formula, space group, case, theory, remark, result
Mg₂MnCl₆, C2/m, -, HSE06, doubtful, reciprocal of the direction-averaged inverse hole effective mass 1.306 m₀
ScAl₃As₄S₁₆, I-4, -, HSE06, -, reciprocal of the direction-averaged inverse hole effective mass 1.745 m₀
PbHf₂ZrO₇, P2₁/m, -, PBEsol, -, reciprocal of the direction-averaged inverse hole effective mass 2.157 m₀; ΔE_mix vs. P21/m PbZr₃O₇ and P21/m PbHf₃O₇ -1.196 meV atom⁻¹
LaCuO3, Ama2, -, r²SCAN, doubtful: two programs disagree under PBEsol, reciprocal of the direction-averaged inverse hole effective mass 6.116 m₀
Ti₂PtSe₆, P-31m, -, r²SCAN, doubtful: the gap is so narrow that the bands may be inverted, reciprocal of the direction-averaged inverse hole effective mass 0.265 m₀
SnGeO₃, P2₁/c, -, vdW-DF3-opt2, -, reciprocal of the direction-averaged inverse hole effective mass 1.314 m₀
Al3As2Sb, Pmn21, -, LDA, -, reciprocal of the direction-averaged inverse hole effective mass 0.306 m₀
Mo2SeTe3, C2/m, -, vdW-DF-C09, -, reciprocal of the direction-averaged inverse hole effective mass 2.348 m₀
Ag₂TlAlS₄, I-4, -, r²SCAN, doubtful, reciprocal of the direction-averaged inverse hole effective mass 0.692 m₀
PbSb2O6-type CaSb₂O₆, -, -, r²SCAN, -, reciprocal of the direction-averaged inverse hole effective mass 3.309 m₀
ordered NbCoSi₀.₇₅Ge₀.₂₅, P-43m, -, r²SCAN, -, reciprocal of the direction-averaged inverse hole effective mass 0.561 m₀; Voigt–Reuss–Hill shear modulus 116.0 GPa; Hill-averaged Young's modulus 292.8 GPa; ΔE_mix vs. F-43m NbCoGe and F-43m NbCoSi 0.379 meV atom⁻¹; ν_VRH 0.263; longitudinal acoustic velocity (polycrystalline average) 7.088 km/s
BeZnGe₂N₄, Ama2, -, PBEsol, -, reciprocal of the direction-averaged inverse hole effective mass 1.513 m₀
RbScHgBr6, P312, -, r²SCAN+D3(BJ), doubtful, reciprocal of the direction-averaged inverse hole effective mass 3.168 m₀
MoSSe, R3m, -, MS1, -, reciprocal of the direction-averaged inverse hole effective mass 0.992 m₀
LaBiO₄, C2/c, -, PBEsol, doubtful, reciprocal of the direction-averaged inverse hole effective mass 2.221 m₀
Ba4Bi2S, C2/m, -, WC, -, reciprocal of the direction-averaged inverse hole effective mass 0.155 m₀
HfTeHI, R3m, "2D slab, 1 layer", r²SCAN+D3(BJ), -, reciprocal of the direction-averaged inverse hole effective mass 0.674 m₀
Cs₂IBr₃F₂, I4mm, -, PBEsol+D3(BJ), doubtful, reciprocal of the direction-averaged inverse hole effective mass 2.015 m₀
ordered Sn₀.₂₅Si₀.₇₅Se₂, C2, -, BEEF-vdW, doubtful, reciprocal of the direction-averaged inverse hole effective mass 0.691 m₀
Si2GeC3, Cm, -, r²SCAN, -, reciprocal of the direction-averaged inverse hole effective mass 0.600 m₀; ΔE_mix vs. P63mc SiC and P63mc GeC 7.205 meV atom⁻¹
Ba₂V₂O₇, C2/m, -, r²SCAN, -, reciprocal of the direction-averaged inverse hole effective mass 2.862 m₀
Bi₂Sb₄Se₃Te₆, Cm, "2D slab, 1 layer", r²SCAN+D3(BJ)-ATM, doubtful, reciprocal of the direction-averaged inverse hole effective mass 0.443 m₀
Rb2NaIrBr6, P-3m1, -, r²SCAN+SOC, doubtful, reciprocal of the direction-averaged inverse hole effective mass 8.281 m₀
MoBiF6, R-3, -, PBEsol, doubtful, reciprocal of the direction-averaged inverse hole effective mass 3.443 m₀
Sr₅Ta₃SbO₁₅, P3m1, -, PBEsol, -, reciprocal of the direction-averaged inverse hole effective mass 1.597 m₀
NaZnAsO₄, I-4, -, PBEsol, doubtful, reciprocal of the direction-averaged inverse hole effective mass 2.962 m₀
Pb₃S₂Se, C2/c, -, LDA, doubtful, reciprocal of the direction-averaged inverse hole effective mass 0.118 m₀
2H-WS2, P63/mmc, "sheet, 3 layers", rev-vdW-DF2, -, reciprocal of the direction-averaged inverse hole effective mass 0.789 m₀
CsLi₂BiBr₆, R-3, -, LDA, -, reciprocal of the direction-averaged inverse hole effective mass 1.984 m₀
MgAg₂TiS₄, I-4, -, PBEsol, -, reciprocal of the direction-averaged inverse hole effective mass 1.010 m₀; Voigt–Reuss–Hill shear modulus 11.77 GPa; Hill-averaged Young's modulus 33.32 GPa; single-crystal elastic constant C11 78.18 GPa; single-crystal elastic constant C12 59.60 GPa; single-crystal elastic constant C13 60.15 GPa
ordered Sn₀.₅Ge₀.₅Se, P2₁/c, "2D slab, 1 layer", r²SCAN, -, reciprocal of the direction-averaged inverse hole effective mass 0.245 m₀
Cs₄Na₄Tl₄Bi₃Sb, R3m, -, r²SCAN, -, reciprocal of the direction-averaged inverse hole effective mass 0.417 m₀; ΔE_mix vs. R3m CsNaTlBi and R3m CsNaTlSb 0.265 meV atom⁻¹